Q: What does GGA-PBEsol give for the point defect Fe_V in A15 V₃Pt (Pm3̄n, #223) (1-in-24 replacement)?
A: The DOS within ~0.4 eV of E_F is 1.214 states/eV per atom, the spin polarization ratio near the Fermi energy is -1.70 %, the total spin moment per cell is 1.807 μ_B and the max. atomic spin moment m_s is 1.507 μ_B.

Q: What does r²SCAN give for BaPd₂Cu₃ (P6/mmm, #191)?
A: The DOS within ~0.4 eV of E_F is 0.287 states/eV per atom.

Task: estimate the GGA-PBEsol result for Zr substituting for Sc in ScPt2Si2 (P4/nmm) (1 in 8).
Answer: DOS within ~0.4 eV of E_F 0.406 states/eV per atom

Task: estimate the HSE03 result for the point defect Zn_Ni in cubic Laves phase ScNi₂ (6.25% Zn-doped).
Answer: DOS within ~0.4 eV of E_F 0.549 states/eV per atom

Q: What does GGA-PBEsol give for the point defect Au_Sc⁰ in ScPdAuAg (I4̄m2, #119) (32-atom supercell)?
A: The DOS within ~0.4 eV of E_F is 0.399 states/eV per atom.

Q: What does GGA-PBEsol give for Fe substituting for Ni in MgNiSi (Pnma) (1 in 8)?
A: The DOS within ~0.4 eV of E_F is 0.373 states/eV per atom.

Task: estimate the LDA result for the point defect Hᵢ⁰ in Sr₃Fe₂O₄Cl₂ (I4/mmm, #139) (33-atom supercell).
Answer: DOS within ~0.4 eV of E_F 0.389 states/eV per atom, spin polarization ratio near the Fermi energy -77.28 %, total spin moment per cell 19.26 μ_B and max. atomic spin moment m_s 3.021 μ_B

Q: What does LDA give for the point defect Bi_Hf (3-fold site) in Sc₂Hf₃N₄ (P3̄m1, #164) (1-in-12 replacement)?
A: The DOS within ~0.4 eV of E_F is 0.290 states/eV per atom.

Q: What does rVV10 give for Hf3TiSe4Te4 (P3m1)?
A: The DOS within ~0.4 eV of E_F is 0.374 states/eV per atom.

Q: What does r²SCAN give for Ni substituting for Al in AgCu2AlS4 (I-42m) (1 in 4)?
A: The DOS within ~0.4 eV of E_F is 0.639 states/eV per atom.

Q: What does HSE give for BaAg₂Al₂ (I4/mmm, #139)?
A: The DOS within ~0.4 eV of E_F is 0.433 states/eV per atom.

Q: What does SOGGA11 give for Zn substituting for Pt in PtTe2 (P-3m1) (1 in 9) (remark: doubtful: it relaxed to a cell whose proportions differ from the given one's by over 8%)?
A: The DOS within ~0.4 eV of E_F is 0.420 states/eV per atom.

Q: What does HISS give for the point defect Ge_C (site 3 of 5) in W₂TiSi₂C₅ (R3m, #160) (1-in-20 replacement)?
A: The DOS within ~0.4 eV of E_F is 0.263 states/eV per atom.

Q: What does vdW-DF-C09 give for 1T-PdSe₂ (P3̄m1, #164)?
A: The DOS within ~0.4 eV of E_F is 0.401 states/eV per atom.

Q: What does r²SCAN give for Y₃Zn₂Ga (P3̄m1, #164)?
A: The DOS within ~0.4 eV of E_F is 0.672 states/eV per atom.

Q: What does GGA-PBEsol give for the point defect V_Po⁰ in β-Po (32-atom supercell)?
A: The DOS within ~0.4 eV of E_F is 0.589 states/eV per atom.

Task: estimate the HSE result for the point defect V_Ag⁰ in ScPdAg (Cmcm, #63) (36-atom supercell).
Answer: DOS within ~0.4 eV of E_F 0.395 states/eV per atom

Q: What does MS0 give for the point defect V_Zn⁰ in Nb₂Rh₃Zn (P4/mmm, #123) (24-atom supercell)?
A: The DOS within ~0.4 eV of E_F is 0.803 states/eV per atom.

Q: What does GGA-PBEsol give for the point defect Se_Sb (next to 3 Al, 1 In and 2 Sb) in In₂AlSb₃ (P1, #1) (1-in-18 replacement)?
A: The DOS within ~0.4 eV of E_F is 0.394 states/eV per atom.

Q: What does GGA-PBEsol give for the point defect Mo_Zr (site 2 of 4) in Zr₅Te₆ (P3̄m1, #164) (1-in-15 replacement)?
A: The DOS within ~0.4 eV of E_F is 0.642 states/eV per atom.

Task: estimate the HSE result for Cd substituting for Pd (next to 8 Pd and 4 Sn) in Pd2AgSn (P4/mmm) (1 in 16).
Answer: DOS within ~0.4 eV of E_F 0.375 states/eV per atom

Q: What does GGA-PBEsol give for O substituting for N (next to 6 Ti) in ScTiSnN (P-3m1) (1 in 8)?
A: The DOS within ~0.4 eV of E_F is 0.499 states/eV per atom.

Task: estimate the HSE result for La₂Pt₃InGa₄ (P4̄m2, #115).
Answer: DOS within ~0.4 eV of E_F 0.452 states/eV per atom

Task: estimate the GGA-PBEsol result for the point defect C_N (next to 2 Hf and 4 Nb) in HfNb₄N₅ (I4/m, #87) (1-in-20 replacement).
Answer: DOS within ~0.4 eV of E_F 0.320 states/eV per atom